Simulation summary

SrPdAs [P63/mmc, hexagonal], r²SCAN geometry by r²SCAN with spin–orbit coupling + Boltzmann transport with a constant mean free path (remark: not checked against measurements) → transverse orbital magnetoresistance ratio averaged over three axes for field times mean free path of 100 T nm 0.52 %, transverse orbital magnetoresistance ratio averaged over three axes for field times mean free path of 1000 T nm 26 %, orbital Δρ∥/ρ0 averaged over three axes at Bℓ = 100 T·nm 0.11 %, orbital Δρ∥/ρ0 averaged over three axes at Bℓ = 1000 T·nm 2.1 %
Zn_Mo in free-standing monolayer 2H-MoSe2 by HSE06 (remark: such values missed their lab check) → ε(-1/-2) − Ev 2.05 eV, Ec − ε(-1/-2) -0.07 eV, ε(-1/-2) vs. vacuum -3.68 eV
amorphous SiO2 with 4.1 OH per nm², reaction O-[C3H9Si]* + Hf(MeCp)2Me2 → O-Hf(MeCp)2Me* + [C3H9Si]Me (Hf(MeCp)2Me2 = dimethylbis(methylcyclopentadienyl)hafnium) at a full inhibitor layer of (dimethylamino)trimethylsilane (bound by SiMe3(NMe2) + H* → SiC3H9* + C2H7N; 2.8 per nm²), 1.45 nm² cell by optB88-vdW//r²SCAN+rVV10 (remark: not checked against measurements; one patch of a glass that a learned potential made; the slab has a lower form) → ΔE, separated reactants → adsorbed products -0.39 eV, overall reaction energy, separated reactants to separated products -0.80 eV
Al-terminated θ-CuAl2(110) surface with one H adatom per supercell, cut with its top layer 1.35 Å above the next (Al) layer, termination variant 1, 163 Å² surface cell by r2SCAN → mean length of the Al–H bonds joining the added atoms to the substrate 1.78 angstrom
amorphous InGaZnO4 of low density (5.53 g/cm³), In atom (bonded to 4 O at 2.03 to 2.08 Å), defect-free, quenched sample 6 by r²SCAN with semicore states (remark: such values missed their lab check, which had only other elements; a learned potential made the glass) → ¹¹⁵In quadrupolar coupling constant C_Q -199 MHz
LaCoAl4 [Pmma], r2SCAN structure, axes b < c < a by LAK + Boltzmann transport with a constant relaxation time (remark: the same calculation in r2SCAN missed its lab check on Hall coefficients for a constant mean free path; a component's sign depends on the scattering that is assumed) → ordinary Hall coefficient R0 at 295 K in a weak field parallel to a (negative for electron-like carriers) 49.4 ×10⁻¹⁰ m³/C, ordinary RH at 295 K (H ∥ b, low-field limit, negative if electron-like) 38.3 ×10⁻¹⁰ m³/C, 295 K low-field ordinary Hall coefficient (B along c, electrons negative, holes positive) 50.5 ×10⁻¹⁰ m³/C, ordinary RH at 295 K (low-field limit, directional average, negative if electron-like) 46.1 ×10⁻¹⁰ m³/C
COOH(ads) → CO2(ads) + H(ads) on Al-terminated Al3Ti(110) by r²SCAN+rVV10//rev-vdW-DF2 (remark: the same calculation in rev-vdW-DF2 missed its lab check; further bonds break past the saddle) → transition-state energy relative to the adsorbed reactant 0.70 eV
amorphous oxide of In and Zn in the atomic ratio 1:1, O atom (neighbours Zn at 2.05 Å (which has 4 O), In at 2.13 Å (5 O), In at 2.13 Å (5 O), In at 2.14 Å (6 O); 2.67 Å from the defect) at an O vacancy (charge 0; the missing O was bonded to 3 In and 1 Zn; nearest metals Zn at 1.9 Å, In at 2.1 Å, In at 2.2 Å, In at 2.7 Å and Zn at 3.3 Å) by r2SCAN (remark: such values missed their lab check; a learned potential made the glass; the structure isn't a minimum in HSE06; it may ionize in a larger cell) → ¹⁷O quadrupolar coupling constant C_Q -3.41 MHz, quadrupolar asymmetry parameter ηQ 0.66
clean (-111) face of ZrO2 in the monoclinic phase, surface Zr atom (bonded to 6 O, and to O of the adsorbate; 1.3 Å below the adsorbate-free surface's top heavy atom) beside intact adsorbed MeOH, coverage = 0.75/nm2 by HSE06 ΔSCF on r²SCAN+rVV10 geometries (remark: its lab check passed, but had no case like this; less sure for a transition metal in a compound) → zirconium 3d5/2 core-electron binding energy shift (ΔCEBE) from the same level in the substrate 0.08 eV
electron-induced loss of a singly charged fluorine cation from gas-phase RhF5 leaving neutral RhF4 and 2 free electrons by B2GP-PLYP-D3(BJ)//ωB97X-D3(BJ) (remark: not checked against measurements) → 0 K thermochemical threshold energy 18.86 eV
the gas-phase dissociative electron attachment e⁻ + SiH2(NEt2)2 → SiH(NEt2)2⁻ + H by r²SCAN-D4//ωB97X-D3(BJ) (remark: not checked against measurements) → 0 K thermochemical threshold energy 2.78 eV
MgAu2Ga [P63/mmc, hexagonal] by RPBE + Boltzmann transport (remark: the same calculation in r2SCAN missed its lab check) → phonon-limited electrical resistivity along a at 673 K 20.0 μΩ cm, c-axis phonon-limited resistivity at 673 K 68.4 μΩ cm, direction-averaged phonon-limited resistivity at 673 K 26.2 μΩ cm
electron-induced loss of a singly charged chlorine cation from gas-phase ZrHCl3 leaving neutral ZrHCl2 and 2 free electrons by r²SCAN-D4//ωB97X-D3(BJ) (remark: not checked against measurements) → 0 K thermochemical threshold energy 18.16 eV
adsorbed C2H6 on Si-terminated C54-TiSi2(111) by r²SCAN+rVV10//rev-vdW-DF2 (remark: the same calculation in rev-vdW-DF2 missed its lab check) → adsorption energy E_ads (negative = bound) -0.22 eV, E_form using CH4 gas and H2 gas as references 0.58 eV
amorphous MoO3 with 4.1 OH per nm² (a model of molybdenum's native oxide), reaction O-H* + Ru(tmm)(CO)3 → O-Ru(CO)3(tmm·H)* (Ru(tmm)(CO)3 = tricarbonyl(trimethylenemethane)ruthenium) at a full inhibitor layer of 3-hexyne (bound by hexyne + H* → C6H11*; 2.7 per nm²), less one molecule per cell,, 1.46 nm² cell by r²SCAN+rVV10 (remark: a surface atom is drawn up, over an unknown barrier; an unconfirmed saddle; one patch of a glass that a learned potential made) → Bader charge on the reacting O atom in the transition state -1.00 e, Bader charge on the reacting H atom in the transition state 0.30 e, Bader charge on the reacting Ru atom in the transition state 0.95 e, Bader charge on the reacting C atom in the transition state -0.24 e
amorphous SiOₓ with x = 1.75 (modelled as Si40O70), reaction Si-O + H2O → Si-OH + H-O of one molecule with one Si-O bond, at one 1.62 Å bond picked as typical, with the attacked Si bonded to 4 O, and the leaving O to 2 Si at an angle of 127° to the bond, before the molecule comes by r²SCAN+rVV10 (remark: the glass is a bond-switching model) → QTAIM charge of the attacked Si center 3.26 e, Bader charge of the leaving oxygen -1.63 e
molybdenum, Mo-vacancy-assisted migration of Mo-site Ta, path: the lowest for long-range travel by PBEsol (remark: a rival form or path lies close; this method missed its lab check) → volume of migration, defined as +∂Em/∂p 0.0 Å³, strain derivative of the migration barrier for biaxial strain in the (110) plane (tensile positive), minimum over orientations -48 meV/%, highest slope of migration energy vs. tensile biaxial strain in the (110) plane among hop orientations 51 meV/%, min. dE_m/dε over orientations (uniaxial stress ∥ [100], tensile ε > 0) -1 meV/%, largest (most positive) strain coefficient of the migration energy among orientations, under uniaxial tension along [100] 1 meV/%
indium mononitride [P63mc, hexagonal], C replacing In at the I2 fault, (0001) plane,, q = +1 by HSE06 on r²SCAN geometries (remark: not checked against measurements) → dopant segregation energy at the site closest to the fault plane, taken from the side of the polar fault with the lower dopant energy, negative values meaning segregation is favored 0.344 eV, minimum segregation energy over sites near the planar fault, for the side of the polar fault on which the defect has the lower energy, negative if bound to the fault -0.010 eV
the gas-phase ion-pair formation e⁻ + Sc(MeCp) → Sc⁺ + MeCp⁻ + e⁻ by ωB97M-V//ωB97X-D3(BJ) (remark: not checked against measurements) → 0 K thermochemical threshold energy 8.18 eV
unsupported (011) nanosheet comprising 8 cationic layers of orthorhombic Pca21-HfO2, c as the polar axis, biaxial strain of +1.5%, OH⁻/H⁺ adsorbed on the positive/negative polar surfaces, 1 each per 38 Å² by r²SCAN+rVV10 (remark: not checked against measurements; sensitive to the arrangement of H; the k-mesh can miss a band edge) → bulk-based EA of the positively polarized surface 2.61 eV, electron affinity from the bulk CBM at the negative polar surface 1.04 eV
clean (0001) surface of ruthenium, reaction Ru(tmm)(CO)3 → Ru(tmm)(CO)2* + CO* (Ru(tmm)(CO)3 = tricarbonyl(trimethylenemethane)ruthenium) at a full inhibitor layer of isopropanol (bound by iPrOH → C3H7O* + ½ H2; 3.8 per nm²), in-plane cell area 1.57 nm², pressure of the gas 10 Pa by transition-state theory on rev-vdW-DF2//r²SCAN+rVV10 (remark: not checked against measurements; from a constrained structure, not a true saddle; the inhibitors move aside, over an unknown barrier; the rate leaves out the wait in a deeper state, so may be far too fast; the top may be a constrained point on the way into the layer; with estimated vibrations) → log10 of the site-normalised net rate (s⁻¹) at 150 °C, parallel reactions not considered -13.6, log10 of the site-normalised net rate (s⁻¹) at 250 °C, parallel reactions not considered -11.2, log10 of the site-normalised net rate (s⁻¹) at 350 °C, parallel reactions not considered -9.5
alpha-Ti [P63/mmc], Mo on Ti's site next to a vacancy of Ti, in the lowest form on its migration path by RPBE (remark: a rival form or path lies close; the same calculation in PBEsol missed its lab check) → relaxation volume -9.1 Å³
TiO2 in the rutile structure with Al on 2 of the Ti sites and 1 O site left vacant in 8 formula units, film orientation: (101), strain: 50% of that for lattice match to RuO2, configuration: lowest-energy found, space group: P1, axes: ideal rutile by LDA (remark: not checked against measurements) → length of lattice vector a 4.520 angstrom, lattice constant b 4.468 angstrom, length of lattice vector c 2.931 angstrom, cell volume divided by the number of formula units 29.58 Å³, maximum deviation from 90° of the angles between lattice vectors 1.7 deg
W substituting for Si at the (114)[1-10] symmetric tilt grain boundary in C11b WSi2, one antisite atom per 0.82 nm² by RPBE (remark: not checked against measurements) → solute segregation energy to the energetically preferred site from a substitutional site in bulk WSi2 (negative if bound) -2.93 eV